DFT results

1. tetragonal In2PdSn2 (P4bm, No. 100), wavelength: 532, thickness: 10: PBE, for the best-conducting or the mean polarisation lowest plasmon energy for the electric field along the most conductive direction or averaged over directions 11.93 eV
2. tetragonal HgMg3Sr (P4/nmm, No. 129), wavelength: 300, thickness: 10: PBEsol, for the best-conducting or the mean polarisation lowest plasmon energy for the electric field along the most conductive direction or averaged over directions 9.88 eV